Simulation summary

Calculations on a pair made of a Mg-for-Al substitution and a Mg-for-Al substitution (MgAl–MgAl) in corundum (aluminum oxide) (ground-state structure at each charge state q) with HSE (remark: the spin is unsure; the supercell may bias an open shell's anisotropy; not checked against measurements) yield a formation enthalpy change ΔHf of the defect (q = +1, EF = E_VBM) at -1.5% hydrostatic volumetric strain of 280 meV, a formation enthalpy change ΔHf of the defect (q = +1, EF = E_VBM) at +1.5% hydrostatic volumetric strain of -283 meV, a change in defect formation energy at -1% strain under uniaxial stress along [100] for charge state +1, most favorable orientation, Fermi level at the VBM of 90 meV and a change in defect formation energy at +1% strain under uniaxial stress along [100] for charge state +1, most favorable orientation, Fermi level at the VBM of -118 meV.

Calculations on a pair made of a vacancy on the O sublattice and a Zn-for-Cu substitution (VO–ZnCu) in cuprite (copper(I) oxide) (ground-state structure at each charge state q) with HSE (remark: the supercell may bias an open shell's anisotropy; not checked against measurements) yield a hydrostatic strain-induced shift in formation energy for charge state q = 0 at ΔV/V = -1.5% of -156 meV, a hydrostatic strain-induced shift in formation energy for charge state q = 0 at ΔV/V = +1.5% of 140 meV, a ΔEf at -2% biaxial strain in the (001) plane, lowest-energy defect orientation, q = 0 of -61 meV, a ΔEf at +2% biaxial strain in the (001) plane, lowest-energy defect orientation, q = 0 of 54 meV, a strain-induced shift in formation energy for the lowest-energy defect orientation, uniaxial stress along [110], -1% strain, q = 0 of -14 meV and a strain-induced shift in formation energy for the lowest-energy defect orientation, uniaxial stress along [110], +1% strain, q = 0 of 5 meV.

With HSE, we obtain for a pair made of a H interstitial and a Hf-for-Al substitution (H_i–Hf_Al) in rhombohedral perovskite LAO (ground-state structure at each charge state q) (remark: rough, as the host's stress is far from linear; not checked against measurements) a hydrostatic strain-induced shift in formation energy for charge state q = 0 at ΔV/V = -1.5% of 390 meV, a hydrostatic strain-induced shift in formation energy for charge state q = 0 at ΔV/V = +1.5% of -374 meV, a formation energy at +2% (001) biaxial strain relative to the unstrained crystal, q = 0 of -792 meV and a strain-induced shift in formation energy for the lowest-energy defect orientation, uniaxial stress along [100], -1% strain, q = 0 of 32 meV.

Calculations on a pair made of a Sc-for-Hf substitution and a F-for-O substitution (ScHf–FO) in hafnia (Pca21) (ground-state structure at each charge state q) with HSE (remark: not checked against measurements) yield a hydrostatic strain-induced shift in formation energy for charge state q = 0 at ΔV/V = -1.5% of 7 meV, a hydrostatic strain-induced shift in formation energy for charge state q = 0 at ΔV/V = +1.5% of -11 meV, a formation energy at -2% (001) biaxial strain relative to the unstrained crystal, q = 0 of -31 meV, a formation energy at +2% (001) biaxial strain relative to the unstrained crystal, q = 0 of -4 meV, a formation energy relative to the unstrained crystal at -1% strain under [100] uniaxial stress, defect charge 0 of -4 meV and a formation energy relative to the unstrained crystal at +1% strain under [100] uniaxial stress, defect charge 0 of 2 meV.